Computed values

* amorphous InGaZnO4 of low density (5.24 g/cm³), Ga atom (bonded to 4 O; 2.33 Å from the defect) at interstitial H (charge -1; as a hydroxyl; nearest metals Ga at 2.3 Å, Zn at 2.6 Å, Ga at 2.7 Å, Ga at 3.0 Å and In at 3.6 Å): r²SCAN (remark: not checked against measurements; a learned potential made the glass; metals trap two of the electrons, and in HSE06 such forms are almost never as stable as charge +1; without the cell's charged background, about 0.2 eV higher per unit of positive charge; with the core hole its sign may differ) Ga 1s binding energy shift without final-state effects, relative to the Ga average in the defect-free film 0.17 eV, ΔEB(Ga 1s, initial state) with respect to the same site in the defect-free cell 0.31 eV